Computed values

Compound & Space group & Case & Functional & Remark & Result \\
\hline
rutile SnO$_2$ & P4$_2$/mnm & Ni on the Sn site (Ni$_{\mathrm{Sn}}$), spin magnetic moments of 3 and 2 μB in charge states -1 and -2, respectively & HSE06 + one-dimensional multiphonon theory & the spin is unsure; other routes probably dominate; such values missed their lab check badly, and real capture can be far faster & direct MPE hole capture cross section at 150 K (initial charge -2) 3e-18 cm²; direct MPE hole capture cross section at 450 K (initial charge -2) 8.1e-18 cm²; direct multiphonon rate coefficient for hole capture at T = 300 K into the defect with initial charge q = -2 3.5e-11 cm³/s; E$_a$ of the hole-capture cross-section σ$_p$(T) around 300 K (initial charge state q = -2) 0.04 eV \\
reaction Ru(PhEt)(chd)* → Ru(cyclo[CH2CHCHCHCHCH])(PhEt)* + H* on Ru(10-15) precovered with 5.9 NH per nm² & - & 1.69 nm² cell, PhEt: ethylbenzene, chd: 1,3-cyclohexadiene & RPBE//rev-vdW-DF2 & the barrier may be far too high, as the path may not begin at the reactant's lowest pose; the layer rearranges into a higher form than its reference, and a lower one may exist; the search may have missed a lower arrangement of the layer; the barrier may be too low, as DFT didn't follow the whole path; the clean surface was searched harder than the layer & transition-state energy relative to that on the clean surface, both referenced to the gas phase 3.49 eV \\
Os_1 on clean AlN(10$\bar{1}$0) & - & - & rev-vdW-DF2 & the same calculation in r2SCAN+rVV10 missed its lab check on metal adatoms; a lower site may have been missed; functionals disagree on its spin & ΔE$_{ads}$ from the free atom (negative = exothermic) -3.501 eV \\
amorphous phase of In-Ga-Zn-O with 2:1:1 cation stoichiometry & - & In atom (bonded to 6 O; 3.76 Å from the defect) at interstitial H (charge -1; as a hydroxyl; nearest metals Ga at 2.2 Å, Zn at 2.3 Å, In at 2.4 Å, In at 3.0 Å and In at 3.0 Å) & r2SCAN meta-GGA & such values missed their lab check, which had only other elements; a learned potential made the glass; it may ionize in a larger cell; metals trap two of the electrons, and in HSE06 such forms are almost never as stable as charge +1; the sign means little, as η is near 1 & C_Q (e²qQ/h) of ¹¹⁵In -163 MHz; quadrupolar asymmetry parameter η$_Q$ 0.98 \\
solid C3H6AsN (SMILES C[As](C)C#N) & - & crystalline molecular solid, P$\bar{1}$ symmetry, primitive-cell Z = 2 & rev-vdW-DF2 & this method missed its lab check on differences between like compounds; melting and decomposition are ignored; the crystal's vibrations may need more k-points; this functional's sublimation energies depend on the pseudopotentials & log₁₀(P$_{sat}$/Pa) at -25 °C -0.1; log₁₀(P$_{sat}$/Pa) at 25 °C 2.4; log₁₀(P$_{sat}$/Pa) at 75 °C 4.1; T$_{subl}$ at p$_{sat}$ = 1 Torr 292 K \\
amorphous InZnO_x (In/Zn = 1/3) & - & Zn atom (neighbours O at 1.94, 1.96 and 2.00 Å; H at 1.62 Å; nearest metal Zn at 3.11 Å; 1.62 Å from the defect) at interstitial H (charge -1; as H on metal; nearest metals Zn at 1.6 Å, Zn at 1.9 Å, In at 2.2 Å, Zn at 3.0 Å and Zn at 3.1 Å) & r2SCAN meta-GGA & such values missed their lab check; a learned potential made the glass; usually not the lowest form at this charge & nuclear quadrupole coupling constant C_Q of ⁶⁷Zn -7.0 MHz; quadrupolar asymmetry parameter η$_Q$ 0.87 \\
the gas-phase oxidative addition Rh(Me-amd)(CO)2 + Cl2 → Rh(Me-amd)Cl2(CO)2 & - & Me-amd: N,N'-dimethylacetamidinate & r2SCAN-D4//ωB97X-D3(BJ) & the same calculation in ωB97M-V missed its lab check on activation energies; spin-contaminated & enthalpy barrier at 298 K with respect to the free reactants on the singlet potential energy surface 1.8 kJ mol⁻¹ \\
ionization of [Ca(C$_6$H$_6$O$_7$)(H$_2$O)$_5$] in water to its conjugate base [Ca(C$_6$H$_5$O$_7$)(H$_2$O)$_5$]⁻ and H⁺ & - & ligand, in any protonation state: citrate & ωB97M-V/C-PCM//B3LYP-D4 with no outer waters and a literature proton hydration energy & the same calculation in ωB97M-V/SMD missed its lab check & acid dissociation constant (pKa) at 25 °C 6.7 \\
aqueous Si-Si bond oxidation by H$_2$O$_2$ with added NH$_3$ in the SiH$_2$(OH)-SiH$_3$ cluster used to model silicon & - & 1 mol dm⁻³ preassociated etchant, 3 further water molecules treated explicitly, oxidation in more than one elementary step & r2SCAN-D4/SMD//B3LYP-D4 & this method missed its lab check; the change with temperature is unreliable & decadic logarithm of the Eyring–Polanyi rate per bond in s⁻¹ at 80 °C with the pre-formed etchant complex at 1 mol dm⁻³ 7.2 \\
a shorted capacitor of polar (Pca21) Hf0.5Zr0.5O2 (001) between W(110) electrodes & - & 8 cation planes thick, ordered alloy, bcc W strained to fit the film, abrupt single-domain model, polarization counted from cubic fluorite, with Hf in place of all the outermost cations at its top interface, polarized toward the top interface, at the interface that the polarization points away from & r2SCAN+rVV10 & not checked against measurements & 2D density of Hf(film)···W(electrode) close contacts 15.1 per nm²; shortest contact distance between film Hf and electrode W atoms 2.95 Å; average Hf–W contact length (Hf in the film, W in the electrode) 3.52 Å \\
hydroxylated anatase TiO2(001), with 4.7 terminal OH per nm² & - & reaction O-Ti(NMe2)3* → O-Ti(NMe2)(NMeCH2)* + HNMe2 (hydrogen transfer between ligands; following O-H* + Ti(NMe2)4 → O-Ti(NMe2)3* + HNMe2; the grafted Ti is bonded to one O of the surface), 1.28 nm² cell & HSE06-D3(BJ)//r2SCAN+rVV10 & not checked against measurements; the path ends above the lowest product, and the step's own rise may be far lower; the starting surface has a lower form & overall barrier height, largest energy difference between any state and a later, higher one, counting desorption 2.34 eV \\
hydrogenated amorphous silicon carbide (SiC:H) with 42% H (modelled as Si40C44H60) & - & reaction Si-C + H2S → Si-SH + H-C of one molecule with one Si-C bond, at one 1.89 Å bond picked for a low product, with the attacked Si bonded to 4 C, and the leaving C to 1 H and 3 Si at angles of 84°, 113° and 116° to the bond & r2SCAN+rVV10 & this method missed its lab check on reaction energies; the glass is a bond-switching model & ΔE$_r$ with respect to the isolated gas molecule and the empty glass host (exothermic if < 0) -1.10 eV \\
the reaction Zr(CH3O)(MeCp)2(CH3)(g) + 5/2 [AlI3]2(g) + 9/2 H2(g) → ZrAl3(s) + Al(MeCp)(g) + Al(CH3)I2(g) + cyclo[C(CH2)CHCHCHCH](g) + CO(g) + 13 HI(g) & - & - & optB88-vdW//rev-vdW-DF2 & this method missed its lab check, putting depositions too far uphill & ZPE-uncorrected reaction energy (electronic energies only) 20.44 eV; ΔG$_{rxn}$ (200 °C, each gas at 1 bar) 12.93 eV; ΔG$_{rxn}$ (300 °C, each gas at 1 bar) 11.58 eV; ΔG$_{rxn}$ (400 °C, each gas at 1 bar) 10.26 eV \\
interstitial O near the interface of amorphous HfO2 on monolayer MoS2 & - & 0.1 Å into the monolayer MoS2 from interface 1, bonded to 1 S at charge 0, bonded to 1 H + 1 Hf at charge -2 & HSE06+D3(BJ) & one site in one model; a metastable level; the defect moves or rebonds away from this site; this method missed its lab check; includes rebonding & ΔQ = (Σ m$_i$ ΔR_i²)^½ between charge states -1 and -2 8.5 amu^½ Å \\
TiSi2 & Cmcm & Ca on Ti's site, rich limits set by the pure elements or spontaneous vacancies, ignoring other compounds & r2SCAN meta-GGA & not checked against measurements & solution energy of Ca under Ti-rich conditions, relative to bulk Ca 2.31 eV; solution energy of Ca under Si-rich conditions, relative to bulk Ca 0.90 eV \\
amorphous GaZnO_x (Ga/Zn = 1/2) & - & H atom (neighbours Zn at 1.62 Å (which has 2 O), Zn at 1.69 Å (3 O); nearest O at 2.67 and 2.75 Å) at an O vacancy holding one H (charge 0; as H on metal; the missing O was bonded to 1 Ga and 2 Zn; nearest metals Zn at 1.2 Å, Ga at 1.7 Å, Zn at 2.5 Å, Zn at 3.3 Å and Ga at 3.4 Å) & LAK on r2SCAN geometries & a learned potential made the glass; it may ionize in a larger cell; this form is never the stable one in HSE06 & atomic s spin population ρ$_s$ in the PAW sphere 0.051 electrons \\